HSE06 hybrid DFT gives Ga₂In [I4/mmm] (+1% uniaxial strain along [100]) (remark: doubtful: differences from other cells or methods may come from unequal k-meshes, smearings or other settings) a strain energy of 0.489 meV/atom and a uniaxial normal stress (compression negative) of -0.071 GPa. EAM (force field) predicts that NiCo₂Fe [I4/mmm] has a lowest zone-centre optic mode frequency (negative when imaginary) of 193.3 cm^-1. HSEsol gives SnH₃Br [Cmc2₁] a calculated electronic band gap of 4.85 eV. DFT (PBEsol) predicts that AlHgNO [Pmma] has a ΔE_f of -1.11 eV atom⁻¹.